DFT results

An erbium substitutional on arsenic in monoclinic As2Se3 in P2_1/c, No. 14 (4e site, 3-fold Se coordination, ⟨d⟩ = 2.42 Å) was studied in HSE06 (remark: this charge state isn't settled), where its minimum Er–Se interatomic distance in charge state +2 equals 2.78 Å, its Δr(Er) from the lattice site, q = +2 equals 1.25 Å, its minimum Er–Se interatomic distance in charge state 0 equals 2.74 Å, its Δr(Er) from the lattice site, q = 0 equals 0.70 Å, its minimum Er–Se interatomic distance in charge state -2 equals 2.79 Å and its Δr(Er) from the lattice site, q = -2 equals 0.71 Å.